{"compound": "amorphous SiO2 with 4.1 OH/nm²", "system": "dichlorobis(cyclopentadienyl)hafnium adsorbed on a full inhibitor layer of acetic acid (bound by AcOH + OH* → C2H3O2* + H2O; 3.4 per nm²), surface cell area 1.45 nm²", "method": "transition-state theory on rev-vdW-DF2//r2SCAN+rVV10", "remark": "not checked against measurements; one patch of a glass that a learned potential made; the slab has a lower form; with estimated vibrations", "Arrhenius activation energy of molecular desorption at 250 °C [eV]": 0.73, "log10 of the rate constant for non-dissociative desorption in s⁻¹ at 150 °C": 8.9, "log10 of the rate constant for non-dissociative desorption in s⁻¹ at 250 °C": 10.6, "log10 of the rate constant for non-dissociative desorption in s⁻¹ at 350 °C": 11.7}